DFT results

Hf3ZrSe8 (#111)
functional: PBE
mean electron mass: 0.38 m_e

Na3CuCl4 (P-43m)
functional: PW91
mean electron mass: 0.43 m_e

Ge4SSeTe2, sheet
functional: rev-vdW-DF2
remark: doubtful
mean electron mass: 0.19 m_e

Li2Si2O5 (#37)
functional: PBEsol
mean electron mass: 0.55 m_e

LiCoOSe (R3m), at 3 GPa
functional: r2SCAN
mean electron mass: 2.09 m_e

HfGeSi2O8 (Imm2)
functional: PBEsol
mean electron mass: 0.37 m_e

Al5P3As2 (#119)
functional: mBJ
remark: doubtful
mean electron mass: 0.38 m_e

BaPbOS (#160), +2% axial strain in the [0001] direction
functional: RPBE
mean electron mass: 0.30 m_e

w-BN (#186), +1.2% axial strain in the [1-100] direction
functional: GLLB-SC
mean electron mass: 0.43 m_e

Pb2ScNbO6 (Amm2)
functional: AM05
remark: doubtful
mean electron mass: 0.94 m_e

La2LuAlO6 (#12), +1.6% axial strain in the [001] direction
functional: PBE+D3
mean electron mass: 0.88 m_e

HfSiC2 (#186)
functional: PBEsol
mean electron mass: 0.31 m_e

SiO2 (#63), under biaxial strain of +1% in the (100) plane
functional: PBEsol
mean electron mass: 0.61 m_e
experimental value: SiO2 (amorphous): electron mass = 0.5 m_e (film, tunnelling effective mass, thermally grown thin oxide, Fowler-Nordheim tunnelling)

Ga4TeSe3 (#156), +2.4% strain along the [11-20] axis, no transverse cell relaxation
functional: vdW-DF-cx
remark: doubtful: the gap is so narrow that the bands may be inverted
mean electron mass: 0.07 m_e

CdZnSiTe4 (#40)
functional: GLLB-SC
remark: doubtful
mean electron mass: 0.69 m_e

AlB5N6 (#155), under biaxial strain of +2% in the (0001) plane
functional: LDA
mean electron mass: 0.99 m_e

ZnAl2O4 spinel (#227), under biaxial strain of +2.4% in the (001) plane
functional: PBEsol
mean electron mass: 0.33 m_e

InPS3 (#71)
functional: mBJ
remark: doubtful
mean electron mass: 1.05 m_e

calcite-type ZnCO3, at 5 GPa
functional: r2SCAN
mean electron mass: 0.72 m_e

Cu2InGaO4 (#164), at 12 GPa
functional: PBEsol
mean electron mass: 0.49 m_e

AgNa3O2 (R-3m)
functional: PBE+U+D3(BJ)
mean electron mass: 0.74 m_e

AlCl3 (C2/m), -1.2% biaxial strain in the (001) plane
functional: PBE+D3(BJ)
mean electron mass: 1.03 m_e

MgZn4O5 (#160)
functional: PBE
mean electron mass: 0.18 m_e

Cd5ZnSSe5 (Cm), +1.2% uniaxial strain along [010]
functional: LAK
mean electron mass: 0.13 m_e

CuAlCl2Br2 (Cm), +1% uniaxial strain along [010]
functional: PBE+D3(BJ)
mean electron mass: 0.40 m_e

Zn2SSe (#156), under biaxial strain of +2.25% in the (0001) plane
functional: LDA
mean electron mass: 0.14 m_e

MnO2 (#102), under biaxial strain of -3% in the (001) plane
functional: PBE
remark: doubtful
mean electron mass: 1.18 m_e

CuTeMoO6, sheet
functional: r2SCAN
mean electron mass: 2.59 m_e

Na2LiS3 (#38), +2% equibiaxial strain in (001), other strain components zero
functional: PBE
mean electron mass: 0.37 m_e

Pb2ZrTiO6 (Pmm2)
functional: SCAN
remark: doubtful
mean electron mass: 0.50 m_e

ScTaO4 (#14)
functional: PBEsol
mean electron mass: 0.65 m_e

Pb4SSe3 (#44)
functional: mBJ
mean electron mass: 0.29 m_e